## rhombohedral Sn3Te5Se [R3]
rMS-RPBEl results
computed electronic band gap: 0.00 eV